Simulation summary

| Crystal | Symmetry | System | Method | Remark | Result | measured |
|---|---|---|---|---|---|---|
| NaGaTe2 | I4/mcm | - | PET-MAD-S 1.6 (machine-learned potential) | - | elastic stiffness constant C<sub>44</sub> 12.00 GPa; Poisson's ratio (Voigt–Reuss–Hill average) 0.312 | - |
| Bi2InSbTe3Se3 | Cm | - | HSE06@PBE | - | computed smallest direct gap 0.551 eV | - |
| B20 NiSi | P213 | (001) surface, 8.9 Å film | DFT (r2SCAN) | doubtful: it includes the strain energy of another functional's geometry | surface energy σ 0.9 J m⁻² | - |
| lead tetrafluoride | I4/mmm | two-dimensional structure, 1 monolayer | r2SCAN+D3(BJ) | - | m<sub>e</sub>* 0.98 m_0 | - |
| Be2SiGeAs4 | I-4 | Sb substituting for Si, 1 in 5 | DFT (PBE) | - | a-axis length 5.441 Å; unit-cell edge length c 10.93 Å; mean dopant–neighbour distance over the 4 closest atoms 2.672 Å; relative variation of the volume per atom 1.945 % | - |
| TiTaO4 | Pmma | - | PET-OMat-S (machine-learned potential) | doubtful: it relaxed to a cell whose proportions differ from the given one's by over 8% | Hill shear modulus 23.60 GPa; VRH Young's modulus 65.34 GPa; highest phonon frequency at q = 0 for the cell used in the calculation 816.0 1/cm | - |
| Ti<sub>2</sub>SiGe | C2/m | In at the Si position (InSi), 25% In doping | DFT-LDA | - | mean density of states in a window of roughly ±0.4 eV centred on E<sub>F</sub> 0.689 states/eV per atom | - |
| Zn<sub>2</sub>MgO<sub>3</sub> | Imm2 | - | DFT (PBE) | - | a-axis length 3.274 Å; lattice parameter b 9.788 Å; unit-cell edge length c 4.593 Å; D<sub>calc</sub> 4.582 g cm⁻³; mean NN distance 1.990 Å; minimum nearest-neighbour distance 1.981 Å | - |
| clausthalite (lead(II) selenide) | - | (001) surface plane, d<sub>slab</sub> = 9.2 Å | DFT (PBE) | - | computed smallest direct gap 0.734 eV | bulk PbSe (rocksalt, Fm-3m): smallest direct gap = 0.29 eV (300 K) |
| In<sub>2</sub>Ni | I4/mcm | - | SevenNet-l3i5 (machine-learned potential) | - | softest optical mode frequency at q = 0 (negative if unstable) 77.47 1/cm | - |
| Al<sub>2</sub>GaInO<sub>6</sub> | P-3m1 | Sn at the Al position (SnAl), site fraction 1/8 | DFT (PBEsol) | - | energy of substitution 5.8 eV | - |
| AlGaO<sub>3</sub> | R-3 | (0001) surface plane, d<sub>slab</sub> = 4.4 Å | DFT-LDA | - | ionization energy 6.3 eV | - |
| β-tin(IV) nitride | - | neutral N vacancy defect (VN) (site 1 of 2), 28-atom simulation cell | PBE+D3(BJ) | doubtful | total spin moment m<sub>s</sub> of the cell 0.183 μB; highest spin magnetic moment among all atomic sites 0.018 μB | - |
| MoCoS<sub>2</sub>Se<sub>2</sub> | Cm | two-dimensional structure, 2 monolayers | rev-vdW-DF2 | - | mean NN distance 2.337 Å; vertical height h between the lowest and highest atoms 9.239 Å; mean layer spacing 6.016 Å | - |
| montroydite (mercury oxide) | Pnma | Cu at the Hg position (CuHg), site fraction 1/16 | r2SCAN+D3(BJ) | - | a-axis length 6.630 Å; lattice parameter b 5.416 Å; unit-cell edge length c 3.522 Å; mean dopant–neighbour distance over the 2 closest atoms 1.890 Å; relative variation of the volume per atom -2.743 % | - |
| nickel gallium sulfide | P-3m1 | two-dimensional structure, 2 monolayers | PBE+D3(BJ) | not the ground state | EA 4.3 eV | - |